| Compound | Space group | Theory | Remark | Total magnetic moment per atom [μB per atom] |
|---|---|---|---|---|
| cubic potassium tetrathiophosphate | I-43m | r²SCAN | - | 0.00 |
| orthorhombic cadmium metavanadate | Cmce | r²SCAN+rVV10 | - | 0.00 |
| tetragonal MnBeSi | P4/nmm | r²SCAN | - | 0.00 |
| La4I9Br3 | Pmm2 | r²SCAN+rVV10 | - | 0.00 |
| Y(OH)S·H2O | Pmm2 | r²SCAN+rVV10 | - | 0.00 |
| rhombohedral Ce2SbN | R-3m | r²SCAN | - | 0.00 |
| PrPt5 | P6/mmm | GGA-PBE | 4f moments left out | 0.00 |
| Rh3Pt6B | P31m | r²SCAN | - | 0.44 |
| orthorhombic YBS3 | Pna2_1 | HSE | - | 0.00 |
| Ba4Fe4O11 | Cmmm | r²SCAN+U | - | 0.00 |
| rhombohedral samarium chromite | R-3c | GGA-PBE | 4f moments left out | 0.00 |
| cubic KCd2InCl6 | Fm-3m | r²SCAN+rVV10 | - | 0.00 |
| hexagonal YPt4Ga | P-6m2 | r²SCAN | - | 0.00 |
| monoclinic RbTlTe | P2_1/m | r²SCAN+rVV10 | - | 0.00 |
| monoclinic K3HS2O8 | C2/c | r²SCAN | - | 0.00 |
| hexagonal NaBa2Ag6 | P6/mmm | r²SCAN | - | 0.00 |